Simulation summary

At the ωB97M-V with measured sublimation enthalpies level, the reaction Ru(acac)3(g) + 3/2 H2(g) → Ru(s) + 6 C2H4(g) + 3 CO2(g) (acac: acetylacetonate) (remark: this method missed its lab check) shows a reaction enthalpy at 298 K of 2.09 eV.